LDA run on NiTa2Cl12 (P-1, #2) finished: magnetic moment = 0.13 Bohr magnetons per atom
PET-MAD-S 1.6 (machine-learned potential) run on Na2TlInBr4 (Imma, #74) finished: transverse elastic wave velocity in the polycrystal = 1.447 km/s, Debye temperature Θ_D from the average sound velocity = 152.5 K
GGA-PBEsol run on Mn6NiBi2 (P-62m, #189) (remark: doubtful) finished: spin polarisation near the Fermi level = 20.52 %
LDA run on PdPtSi (P4/nmm, #129) finished: density of electronic states g(E) within roughly 0.2 eV on either side of the Fermi level = 0.288 states/eV per atom
MACE-MPA-0 (machine-learned potential) run on VCu7 (Fm-3m) finished: polycrystalline longitudinal sound velocity = 4.922 km/s, transverse elastic wave velocity in the polycrystal = 2.488 km/s, Debye temperature Θ_D from the average sound velocity = 357.3 K
SevenNet-0 (machine-learned potential) run on SnFe3 (Pm-3m) finished: Voigt–Reuss–Hill shear modulus = 61.89 GPa, Hill-averaged Young's modulus = 163.9 GPa, elastic tensor component C11 = 209.6 GPa, elastic tensor component C12 = 128.0 GPa, elastic tensor component C44 = 81.82 GPa, Hill-averaged Poisson ratio = 0.324
GGA-PBEsol run on Cu2SnTe3 (Imm2, #44), (010) plane strained biaxially by +0.5% finished: density of electronic states g(E) within roughly 0.2 eV on either side of the Fermi level = 0.154 states/eV per atom, strain energy = 0.423 meV/atom, average in-plane stress (tensile positive) = 0.470 GPa
HSE run on ordered TaW0.5Mo0.5N2 (P3m1, #156) finished: density of electronic states g(E) within roughly 0.2 eV on either side of the Fermi level = 0.244 states/eV per atom